| formula | symmetry | method | energy above hull [meV/atom] | cohesive energy [eV/atom] | density [g/cm³] | formation energy with spin-orbit coupling [eV/atom] |
|---|---|---|---|---|---|---|
| In₂Sb₂O₅Cl₂ | P-1, triclinic | r²SCAN+rVV10 | 1 | 4.14 | 5.04 | -1.605 |